Crystal & Space group & Functional & Result \\
\hline
NiSnTeO6 & P-31c & r2SCAN+U & computed E_g^dir 2.68 eV; computed band gap with SOC 2.37 eV \\
NbRe & #221 & r2SCAN meta-GGA & reflectivity (450 nm) 53 %; reflectivity (550 nm) 57 %; reflectivity (633 nm) 61 %; reflectivity (650 nm) 63 % \\
KMnPuS3 & #63 & r2SCAN+rVV10 & shortest Mn–S bond length 2.34 Å; shortest Pu–S bond length 2.79 Å; shortest K–S bond length 3.23 Å \\
TiRhIrGa & #216 & r2SCAN meta-GGA & dip position in the reflection spectrum 460 nm; dip reflectivity R_dip 42 % \\
Sr6RhAu2N & #14 & r2SCAN meta-GGA & density of states at the Fermi energy including spin-orbit interaction 0.52 per eV per atom \\
SrMn3O6 & #9 & r2SCAN+U & total magnetic moment per atom 1.10 μ_B/atom \\
Li2CdO2 & #164 & r2SCAN meta-GGA & m_h (∥ ab) 1.1 m₀; m*_h,∥c 3.1 m₀ \\
YPd4As2 & #65 & r2SCAN meta-GGA & density of states at the Fermi energy 0.38 per eV per atom \\